Calculated properties

compound  symmetry  system  method  remark  work function [eV]
ordered WSe₁.₅Te₀.₅  Pm, No. 6  two-dimensional (2D) nanosheet, 2-layer-thick film  SOGGA  doubtful  4.98
Rh₈Sn(001) surface  I4/mmm, No. 139  thickness t = 3.8 Å  HSEsol  -  5.14
In₆Sn₇(0001) surface  R3̄m, No. 166  thickness t = 10.1 Å  PBEsol  -  4.02
LuPtP(112̄0) surface  P6̄m2, No. 187  thickness t = 8.1 Å  HSE06  -  4.01
RuPdAs(110) surface  F4̄3m, No. 216  thickness t = 8.1 Å  r2SCAN+SOC  -  4.66
Hf2Sb  I4/mmm  (001) surface, 9.4 Å film  HSE06  -  4.18
Ta₂Nb₅(0001) surface  R3̄m, No. 166  thickness t = 6.6 Å  r2SCAN+SOC  -  3.78
CrPtNi₃(100) surface  C2/m, No. 12  thickness t = 6.3 Å  HSE06  -  4.49
Sc₂MnRh₃(010) surface  Cmmm, No. 65  thickness t = 6.6 Å  PBEsol  -  4.17
Heusler ErAg₂In(110) surface  -  thickness t = 7.3 Å  r2SCAN  -  3.67
ZrNbSn(100) surface  I4/mmm, No. 139  thickness t = 8.0 Å  r2SCAN  -  4.15
ZrNiAuAl(101̄0) surface  P3̄m1, No. 164  thickness t = 7.4 Å  HSE06  -  3.89
Pd₂Te(001) surface  I4/mmm, No. 139  thickness t = 4.1 Å  HSE06  -  4.42
UFeAs₂(100) surface  P4/nmm, No. 129  thickness t = 5.9 Å  PBEsol  -  3.76
MgPtAgGa  F-43m  (110) surface, 11.1 Å film  HSE06  -  4.43
Y₂AgSe(001) surface  Cmcm, No. 63  thickness t = 4.1 Å  PBEsol  -  3.33
Mg4La2NiAu  Amm2  (110) surface, 9.7 Å film  r2SCAN  -  3.43
ordered Ta₀.₅Nb₀.₅C(112̄0) surface  R3m, No. 160  thickness t = 6.2 Å  HSE12s+SOC  -  3.88
HfTi₂C₂N(110) surface  I4mm, No. 107  thickness t = 8.8 Å  PBEsol  -  3.72
AuAgSb  F-43m  (110) surface, 13.6 Å film  MGGAC  -  5.01
RhTeBr  P3m1, No. 156  two-dimensional (2D) nanosheet, 4-layer-thick film  rVV10  doubtful  4.20
CuIrS2  -  (11-20) film, about 14 Å thick (on the ordered crystal's own axes), with Ti for the outermost Ir  PBEsol  -  4.48
Ta₂NbAl₂  -  (100) surface slab, approximately 14 Å thick, indexed in the unit cell of the ordered structure  r2SCAN  -  4.37
AgCu2Sn4  R-3m  (10-11) surface, 7.4 Å film  PBEsol  -  4.21